Computed values

PBEsol+DMFT gives the Al_Ga defect in Ga4Mn (space group #166) (site fraction 1/24) a largest lasting moment of a d shell in the paramagnet of 0.656 μB and a largest instantaneous moment of a d shell of 1.990 μB.
PBEsol+DMFT gives the Cl_P defect (site 3 of 8) in Mo2NbP4Ta (space group #156) (Cl doping level: 12.5%) a largest lasting moment of a d shell in the paramagnet of 0.160 μB and a largest instantaneous moment of a d shell of 1.811 μB.
PBEsol+DMFT gives Fe4MnNi4Pt (space group #99) a largest lasting moment of a d shell in the paramagnet of 2.910 μB and a largest instantaneous moment of a d shell of 3.238 μB.
PBEsol+DMFT predicts that the Ga_B defect in B2FeTa2 (space group #127) (site fraction 1/12) has a largest lasting moment of a d shell in the paramagnet of 1.663 μB and a largest instantaneous moment of a d shell of 2.185 μB.